Computed values

InZn2Sc3 (P4/mmm, tetragonal); PBEsol; formation energy per atom: -0.43 eV per atom
ZnLi2Si (F-43m, cubic); SCAN; hole effective mass (harmonic mean over directions): 0.113 m_0